Calculated properties

Crystal	Case	Functional	Remark	Result
AlP (F-43m) at a substitutional Se doping level of 3.8×10²⁰ cm⁻³ (P-site dopant fraction x = 1.56%)	neutral dopants on a regular lattice, r2SCAN cell of the dopant-free crystal, SOC off	TASK on r2SCAN geometries	not checked against measurements	Fermi level above the conduction band edge 0.233 eV
(CH₃)₃CN* release from Mo((CH₃)₃CN)2(N(CH₃)₂)2* to form Mo((CH₃)₃CN)(N(CH₃)₂)2* on Mo(110) bearing a coadsorbed Zn layer of 14.3 atoms per nm²	surface cell area 1.75 nm²	optB88-vdW//rev-vdW-DF2	the same calculation in rev-vdW-DF2 missed its lab check on clean surfaces' barriers	activation barrier from the adsorbed reactant 2.09 eV; energy of the transition state relative to the gas-phase reactant 0.66 eV